compound & symmetry & functional & remark & K/μ & longitudinal sound velocity v$_{L}$ [km s⁻¹] & transverse wave speed c$_{T}$ [km s⁻¹] & average sound velocity [km s⁻¹] & Debye temperature θ$_{D}$ [K] & amorphous limit of the lattice thermal conductivity [W/m-K] \\
\hline
AuCuRhMg$_{3}$Y$_{3}$ & P$\bar{6}$ & DFT-r2SCAN & metallic, and in good metals electrons carry most of the heat & 3.10 & 4.16 & 1.97 & 2.22 & 238 & 0.58 \\